Computed values

1. hexagonal Co3 Mo1 Nb3 (space group P6mm, no. 183): RPA@r2SCAN energy of mixing from Mo4Co3 and Nb4Co3 in the P6/mmm structure -41.63 meV/atom